Computed values

Formula; Symmetry; System; Theory; Remark; Result
gaseous SiH3SiH; -; name: silylsilylene; binary-encounter-Bethe (BEB) theory on G0W0 levels//ωB97X-D3(BJ); not checked against measurements; "⟨σ_ion v⟩ for Maxwellian electrons at kT_e = 2 eV 5.2e-16 m³/s; ⟨σ_ion v⟩ for Maxwellian electrons at kT_e = 3 eV 3.6e-15 m³/s; ⟨σ_ion v⟩ for Maxwellian electrons at kT_e = 5 eV 2e-14 m³/s; ⟨σ_ion v⟩ for Maxwellian electrons at kT_e = 10 eV 8.5e-14 m³/s"
freestanding HfO2 membrane with (001) faces and 6 cation layers, derived from the antipolar orthorhombic Pbca polymorph; -; bare slab with 2 La replacing surface-layer Hf and 1 oxygen vacancy per 52 Å² in-plane cell, indices in the 10.0 × 5.2 × 5.0 Å basis; one-shot HSE06 on r2SCAN+rVV10 orbitals and geometries; not checked against measurements; dopant solution energy (source: hexagonal La2O3, sink: monoclinic HfO2) -0.552 eV per La
H-terminated Si0.5Ge0.5(100)-(2×1) (one H per dimer atom); -; band of the bend of GeH bonded to Ge and two Si (2 modes per cell) at the reacting site after the step Si-H* + Hf(NEtMe)4 → Si-Hf(NEtMe)3* + HNEtMe, cell area 1.2 nm²; rev-vdW-DF2; "not checked against measurements; one random arrangement of the alloy; the product may have lower forms"; infrared intensity per cell for polarization perpendicular to the surface 0.1 km/mol
pristine (001) facet of monoclinic-phase ZrO2; -; ordered monolayer of the thiol C6H6S (R-SH → RS* + H*, R = phenyl, H* on a surface anion), 2.48 molecules per square nanometre, with 2 in the computational cell; rev-vdW-DF2; "this kind of calculation missed its lab check; such tilts were far too large"; average tilt of the tails away from the perpendicular to the surface 56 degrees
amorphous TiO2; -; reaction Ti-O + CH3OH → Ti-OCH3 + H-O of one molecule with one Ti-O bond, at one 1.93 Å bond picked for a low product, with the attacked Ti bonded to 5 O, and the leaving O to 2 Ti at an angle of 155° to the bond; rev-vdW-DF2 on r2SCAN+rVV10 geometries; "barely checked against measurements; a learned potential made the glass; other bonds change too; probably about 0.2 eV too low, to judge by coupled cluster on molecules; the search is unsure in glasses with a metal; the attacked bond doesn't fully break"; reaction barrier measured from the molecule's most stable state beside the bond 1.29 eV
amorphous phase of In-Ga-Zn-O with 2:3:1 cation stoichiometry; -; "Ga atom (bonded to 4 O; 3.81 Å from the defect) at an O vacancy holding one H (charge +1; as H on metal; the missing O was bonded to 2 Ga and 1 Zn; nearest metals Ga at 1.7 Å, Zn at 2.2 Å, Ga at 2.2 Å, Zn at 2.8 Å and Ga at 3.2 Å)"; r²SCAN; "such values missed their lab check; a learned potential made the glass; includes a lasting rearrangement of the glass"; "quadrupole interaction constant C_Q of the ⁷¹Ga nucleus 20.7 MHz; EFG tensor asymmetry 0.19"
Cl diffusion along the Σ27 (115)[1-10] symmetric tilt grain boundary in fcc Cu; -; -; RPBE; the same calculation in r2SCAN missed its lab check; E_seg relative to the most stable bulk Cu site (negative = bound) -0.45 eV
amorphous In-Ga-Zn oxide (In:Ga:Zn = 2:1:3); -; O atom (neighbours Ga at 1.92 Å (which has 5 O), Zn at 1.94 Å (4 O), In at 2.10 Å (6 O)), defect-free, quenched sample 1, 1 eV broadening, energy scale calibrated to ZnO's measured peak; r2SCAN with a full core hole; "not checked against measurements; a learned potential made the glass"; "O K-edge XAS peak cross-section (1st of 4 peaks) 1.16 Mb; O K-edge absorption cross section at the 2nd of 4 peaks 0.63 Mb; O K-edge absorption cross section at the 3rd of 4 peaks 0.70 Mb; σ_abs at the 4th of 4 O K-edge maxima 0.50 Mb"
monoclinic HfO2; -; sulfur-aluminum pair (SO–AlHf), charge 0, spin 1/2, on the O site with 3 Hf at a mean 2.08 Å, about C1 symmetry, nucleus: Hf with 6 O at 2.04 to 2.24 Å and 1 S at 2.71 Å, 2.71 Å from the atom with the most spin; HSE; this charge is never the stable one; "spin density integrated over the atom's Voronoi cell 0.060 electrons; l = 0 projected spin population in the atom's PAW sphere 0.001 electrons; PAW-sphere p spin population of the atom 0.004 electrons; Nd↑ − Nd↓ in the atom's PAW sphere 0.030 electrons"
cubic In4AsP3; #215; interstitial chromium atom (Cr_i), ordered alloy, under the most favorable growth conditions for the defect, Δμ_Cr = -0.47 eV relative to the elemental phase; r2SCAN+rVV10 with HSE06 band edges; "a lower state may be missing; the defect may not keep this charge in a larger cell; an unsure finite-size correction; not checked against measurements"; formation energy at the VBM for charge state +3 1.19 eV
a Ge vacancy near the interface of SiO2 on Ge(001); -; 0.8 Å into the Ge from interface 1, at a site bonded to 2 Ge + 2 O; HISS; "one site in one model; a metastable level in HSE06; a nearby site is lower; a lower state of another sort isn't counted; includes a wider rearrangement of the stack; the carrier is trapped on other atoms nearby; not converged with the cell's size; the same calculation in HSE06 missed its lab check"; trap energy ET − EV for the -1/-2 transition, referenced to the Ge valence band 0.88 eV
breaking of the Ge-O bond in a cluster model of GeO, Ge(OH)-OGeOH, on reaction with OH⁻ in the aqueous phase; -; 3 additional explicit H₂O, etchant at 1 mol L⁻¹, alternative pathway (associative) rather than the lowest found; ωB97M-V/C-PCM//B3LYP-D4; "this method missed its lab check; rough, as a constrained structure stands in for a saddle"; ΔG‡ at 25 °C (maximum rise in G from the reactants or any prior minimum) 81.5 kJ/mol
atomic O adsorbed on Mo(110) precovered with 5.3 I per nm²; -; 1.12 nm² cell; rev-vdW-DF2; this method missed its lab check on clean surfaces; "formation energy with H2O(g) and H2(g) as reference states -1.49 eV; shift in adsorption energy vs. the clean surface (positive if weaker) 0.34 eV"
HfZrO4; #7; titanium-magnesium pair (TiHf–MgHf), polar orthorhombic phase, Hf and Zr in alternate (001) planes, charge 0, atom: Ti with 6 O at 1.84 to 2.29 Å, part of the defect; r2SCAN ΔSCF; such values missed their lab check, which had only other elements; "Ti 2p XPS chemical shift vs. Ti on the Hf site (q = 0) -0.24 eV; initial-state Ti 2p binding-energy shift with respect to the Ti_Hf defect with charge 0 -0.35 eV; final-state screening term in ΔEB(Ti 2p) relative to Ti_Hf(q = 0) 0.11 eV"
B1 PbS; -; zirconium on the lead site (ZrPb); DD-RSH-CAM; "a further charge may be stable; this method missed its lab check"; "maximum stable charge state 2 e; lower limit of the stable charge states 0.00 e"
I adsorbed on clean Si(100)-p(2×2) with tilted dimers, 8.5 atoms/nm²; -; removal of one surface atom as SiI2(g), 1.18 nm² surface cell; r2SCAN+rVV10; "not checked against measurements; a rebuilt layer, which a real surface needn't reach; an upper bound"; removal energy at the easiest site found, with any ligands taken from the surface 0.97 eV
NH-terminated TiN(111) with NH at every N site of the next layer; -; reaction N-H* + BCl3 → N-BCl2* + HCl (first ligand exchange), 0.93 nm² surface cell; RPBE//r2SCAN+rVV10; r2SCAN+rVV10 missed its lab check on barriers; "Ea (relative to the adsorbed state) 0.86 eV; ΔE‡ measured from the infinitely separated reactants 1.02 eV; activation energy of the reverse step, largest rise from a minimum to a saddle 1.20 eV; energetic span δE, max(Ej − Ei) with state j after state i, desorption included 1.02 eV"
Ru; P63/mmc; cleavage through a sheet of Ni on Ru sites in the (0001) plane, 3.95 Ni per nm² or 1 per 4 primitive cells of the plane, neutral cell, cut between atomic planes 2.13 Å apart; r2SCAN+rVV10 on r2SCAN geometries; not checked against measurements; "change in the work of rigid separation from the pure host value, per nickel atom -0.64 eV; rigid-block cohesive strength estimated at the separation of maximum traction in r2SCAN 39.8 GPa; relative change in cohesive strength vs. the pure crystal (estimated at the r2SCAN peak-stress separation) -5.3 %"
AlN(0001) surface with 75% of the surface Al sites terminated by NH2 and 25% by NH3; -; "band of the Al-N stretch of NH3 bonded to Al (mixed with the motion of the slab's own bonds; wag of NH2 bonded to Al; 5 modes per cell), cell area 1.0 nm²"; r2SCAN+rVV10; the slab has an unscreened polarization field; "lowest harmonic frequency in the band 578 cm-1; harmonic wavenumber of the highest mode in the band 586 cm-1"
intermediate of the gas-phase ligand exchange Ni(acac)2 + SiH3N(CH3)2 → Ni(N(CH3)2)(acac) + SiH3OC(CH3)(CHC(CH3)(O)); -; "triplet, with both the old and the new bonds; acac: acetylacetonate"; ωB97M-V//ωB97X-D3(BJ); "not checked against measurements; a ground state's spin is unsure"; ΔH_298 with respect to the isolated reactants -15.3 kJ/mol
adsorbate-free Ge(100) with buckled Ge-Ge dimers in a p(2×2) arrangement; -; Cl atom (bonded to Ge of the surface) of reacted Si2Cl6 (split into Cl5Si2 (on Ge) and Cl (on Ge)), surface coverage 0.78 nm⁻²; r2SCAN ΔSCF on r2SCAN+rVV10 geometries; "not checked against measurements; other products may be lower"; "EB(Cl 2p3/2) − EB(Cl 2p3/2, Cl bonded to Si in Si2Cl6 gas) -3.35 eV; Cl 2p3/2 BE shift, initial-state part (reference: Cl bonded to Si in gas-phase Si2Cl6) -1.19 eV; final-state component ΔE_final of the Cl 2p3/2 shift from Cl bonded to Si in Si2Cl6 gas -2.16 eV"
zinc-blende GaAs; F-43m; interstitial O, charge -2, Td symmetry, atom: the defect's O, with 4 Ga as neighbours; r²SCAN; -; "Einstein wavenumber ν̃_E in the stiffest direction with the remaining atoms held fixed 379 cm-1; single-atom vibrational frequency along the axis of intermediate stiffness with all other atoms frozen 378 cm-1; ν̃_E (softest axis, all other atoms fixed) 377 cm-1"
reaction AlI3* → AlI2* + I* on Al-terminated θ-CuAl2(001) precovered with 15.7 Al per nm²; -; surface cell area 1.46 nm²; harmonic transition-state theory on RPBE//rev-vdW-DF2; may be too fast, as any rise to the separated fragments isn't counted; log10 of the probability of reaction per surface impingement from the gas at 300 °C 0.0
amorphous phase of In-Ga-Zn-O with 1:1:4 cation stoichiometry; -; "Zn atom (bonded to 4 O; 3.02 Å from the defect) at an O vacancy (charge 0; the missing O was bonded to 4 Zn; nearest metals Zn at 1.6 Å, Zn at 1.9 Å, Zn at 1.9 Å, Zn at 3.0 Å and In at 3.6 Å)"; HSE06 on r2SCAN geometries; "such values missed their lab check; a learned potential made the glass"; ⁶⁷Zn NQCC (C_Q) 31.0 MHz
F-adsorbed Nb(110) (θ = 19.6 F/nm², initially adsorbate-free surface); -; 0.92 nm² surface cell; r2SCAN+rVV10; a rebuilt layer, which a real surface needn't reach; "mean net atomic charge (Bader) before modification, surface Nb that gains 3 added F neighbors -0.10 e; mean net atomic charge (Bader) after modification, surface Nb with 3 added F neighbors 0.72 e; average initial length of the Nb–Nb back bonds left unbroken by the modification, for surface Nb atoms that bond to 3 added F 2.826 angstrom; dbb(Nb–Nb), mean over intact back bonds, after modification, surface Nb bonded to 3 added F 2.859 angstrom"
cubic Y2O3; #206; hafnium on the yttrium site (HfY), Y site, CN = 6 (O), d_avg = 2.28 Å, M = 1 μB (q = 0), 0 μB (q = -1), metastable at q = 0; HSE; "a lower electronic state was found; such energies were too low in their lab check"; vertical absorption energy for exciting an electron from the defect at charge -1 to the conduction band 1.59 eV
M-phase (P21/c) ZrO2 (001) film with 6 layers of metal ions and vacuum on both sides; -; 2×1, bare, 1 Be for Zr and 1 O vacancy per cell (54 Å²), dopants in the cation layer just beneath the outermost one; r2SCAN+rVV10; not checked against measurements; "mean effective co-ordination number of beryllium 3.9; average Be bond length 1.683 angstrom; average Bader charge of Be 1.74 e; d_min(Be–V_O) 2.58 angstrom; average change in the vectors between bonded atoms far from any dopant 0.05 angstrom"
hydroxylated (101) face of α-cristobalite SiO2 with 4.9 OH nm⁻² present as single silanols; -; band of the O-H stretch of hydrogen-bonded OH bonded to Si (one mode per cell) at the reacting site after the step O-SiMe3* + MgCp2 → O-Mg(C5H5)* + Si(C5H5)Me3 (earlier: SiMe3(NMe2) binds at O-H and loses NMe2 as HNMe2), cell area 1.6 nm²; GGA-PBEsol; "not checked against measurements; the product may have lower forms"; infrared intensity per cell for polarization perpendicular to the surface 4.2 km/mol
hexagonal SiC; #186; PKA on the C sublattice, 4H, [0.45 0.55 -1 0.12] PKA from one of the symmetry-inequivalent sites, CN = 4 (Si), 192-atom box, 0 K, E_PKA = 51.4 eV, 26° off a NN direction, impact parameter b = 0.8 Å for C at 3.0 Å downrange, single run; RPBE on r2SCAN geometries; not checked against measurements; max. PE over trajectory frames (perfect lattice taken as zero) 38.93 eV
amorphous Ga-Zn-O with Ga:Zn = 1:1; -; "Zn atom (bonded to 4 O; 2.52 Å from the defect) at interstitial H (charge -1; as a hydroxyl; nearest metals Zn at 2.5 Å, Ga at 2.6 Å, Ga at 2.6 Å, Zn at 2.7 Å and Zn at 2.9 Å)"; r²SCAN; "not checked against measurements; a learned potential made the glass; metals trap two of the electrons; without the cell's charged background, about 0.2 eV higher per unit of positive charge; with the core hole its sign may differ"; "initial-state zinc 1s core-electron binding energy minus its mean value in the film without defects 0.42 eV; initial-state Zn 1s core-level binding energy shift relative to the same atom in the defect-free structure 0.12 eV"
gaseous VCpF; -; name: (cyclopentadienyl)fluorovanadium; ωB97M-V without VV10//ωB97X-D3(BJ); not checked against measurements; isotropic static electronic polarizability 11.7 Å^3
α-AlF3(01-12) at the hexacoordinated surface site; -; reaction Al(CH3)* + F* + CH4(g) → Al(CH3)2* + HF(g) at a top Al atom (originally bonded to 6 F), 1.92 nm² surface cell; rev-vdW-DF2//r2SCAN+rVV10; not checked against measurements; ligand uptake energy (negative = exothermic) 2.94 eV